Computed values

| Crystal | Space group | System | Theory | Remark | Principal ¹⁷⁷Hf hyperfine value (smallest in size) [MHz] | Principal ¹⁷⁷Hf hyperfine value (middle in size) [MHz] | Principal ¹⁷⁷Hf hyperfine value (largest in size) [MHz] |
|---|---|---|---|---|---|---|---|
| monoclinic hafnium dioxide | P2$_1$/c, monoclinic | complex formed by a S atom occupying an O lattice site and a Ta atom occupying a Hf lattice site, charge -1, spin 1, on the O site with 3 Hf at a mean 2.08 Å, about C1 symmetry, nucleus: Hf with 6 O at 2.03 to 2.26 Å and 1 S at 2.53 Å, 3.49 Å from the atom with the most spin | HSE06 | hardly checked against measurements for such a metal; the isotropic part lacks core polarization | 16.0 | 16.4 | 17.5 |